## a-InGaZnO₄ at a low density of 5.53 g/cm³, Ga atom (bonded to 4 O; 3.98 Å from the defect) at an O vacancy holding two H (charge +2; as one H on metal and a hydroxyl; the missing O was bonded to 1 Ga and 2 Zn; nearest metals Ga at 2.1 Å, Zn at 2.2 Å, Zn at 2.5 Å, Zn at 3.3 Å and Ga at 3.9 Å)
r²SCAN results
remark: not checked against measurements; a learned potential made the glass; without the cell's charged background, about 0.2 eV higher per unit of positive charge; with the core hole its sign may differ
ΔEB(Ga 1s, initial state) with respect to the pristine-film Ga average: -0.47 eV
initial-state gallium 1s core-electron binding energy minus that of the same atom without the defect: -0.12 eV